Simulation summary

## amorphous-phase SiO2, θ(F) = 4.1 nm⁻², etch step (*O)SiF3 + Cl(g) → *O• + SiClF3(g) (Cl• breaking the last Si-O back bond, from the Si side; once the site has reacted with 1 HF), at a site where one Si atom starts bonded to F at 1.56, F at 1.56, F at 1.57, O at 1.60 Å, 1.45 nm² cell
RPBE//r2SCAN+rVV10 results
remark: r2SCAN+rVV10 missed its lab check on barriers; one patch of a glass that a learned potential made; one site of one small amorphous model; semilocal DFT tends to lower or remove radicals' barriers; the surface is metastable, as it has a lower form
forward activation barrier starting from the adsorbed reactant: 0.88 eV
E_TS − E_products(ads): 0.07 eV
maximum energy climb along the path through desorption, from any state to a later one: 0.99 eV